| Crystal | Space group | Case | Theory | Shortest distance between the two Pd atoms [Å] |
|---|---|---|---|---|
| orthorhombic Sr$_{8}$Cu$_{7}$Pd | Pmm2, No. 25 | middle pair | r2SCAN | 4.302 |
| monoclinic Ni$_{7}$PdPt$_{8}$ | C2/m, No. 12 | far pair | r2SCAN | 4.557 |
| monoclinic PdPt$_{9}$Al$_{6}$ | Pm, No. 6 | far pair | r2SCAN | 3.982 |
| triclinic PdPt$_{11}$Te$_{6}$ | P1, No. 1 | far pair | r2SCAN | 4.442 |
| Ti11PdIr4 | Cc | far pair | r2SCAN | 4.683 |
| triclinic Ca$_{6}$Ag$_{5}$PdAl$_{9}$ | P1, No. 1 | far pair | r2SCAN | 5.428 |
| monoclinic La$_{6}$Sc$_{3}$Pd$_{2}$Ir$_{10}$Sb$_{9}$ | P2, No. 3 | far pair | r2SCAN | 6.419 |